Computed values

We ran harmonic transition-state theory on RPBE//rev-vdW-DF2 on the reaction Rh(acac)(cod)* → Rh(cyclo[CH2CH2CHCHCH2CHCHCH])(acac)* + H* on Rh(111) precovered with 1.3 acac per nm² (1.57 nm² cell, acac: acetylacetonate, cod: 1,5-cyclooctadiene) (remark: may be too fast, as any rise to the separated fragments isn't counted; the reactant is unbound in this method, so this means little) and found that its log10 of the forward rate coefficient in s⁻¹ at 200 °C is 1.5, its log10 of the forward rate coefficient in s⁻¹ at 300 °C is 3.5 and its log10 of the forward rate coefficient in s⁻¹ at 400 °C is 4.9.
We ran r2SCAN+rVV10 on hydroxylated m-HfO₂(001) (7.6 bridging OH nm⁻²) after exchange of 0.9 OH nm⁻² for F (periodic surface cell, 1.05 nm² in area) and found that its VBM of the upper half of the slab vs. vacuum is -7.24 eV and its lowest unoccupied eigenvalue of the upper half of the slab, aligned to the vacuum level is -2.42 eV.
We ran HSE06 on Ge at the In position next to N at the O position (Ge_In–N_O) in c-In₂O₃ (charge +3, spin 1/2, on the In site with 6 O at a mean 2.19 Å, about C1 symmetry, nucleus: In with 6 O at 2.11 to 2.30 Å, 3.21 Å from the atom with the most spin) (remark: the isotropic part lacks core polarization) and found that its ¹¹⁵In isotropic hyperfine constant is 64.4 MHz and its ¹¹⁵In dipolar hyperfine coupling T (A∥ = A_iso + 2T) is 7.06 MHz.
When an O atom (neighbours Ga at 1.91 Å (which has 5 O), Zn at 1.98 Å (4 O), Zn at 2.06 Å (5 O), In at 2.08 Å (6 O); 3.38 Å from the defect) at an O vacancy (charge 0; the missing O was bonded to 2 In and 1 Zn; nearest metals In at 1.7 Å, Zn at 1.8 Å, In at 1.9 Å, In at 3.3 Å and Zn at 3.3 Å) in In-Ga-Zn oxide (amorphous, 3:1:1 metal atomic ratio) is calculated with HSE06 ΔSCF on r2SCAN geometries (remark: not checked against measurements; a learned potential made the glass; it may ionize in a larger cell; includes a lasting rearrangement of the glass), the ΔBE(O 1s) relative to the O mean in the defect-free film is 0.46 eV.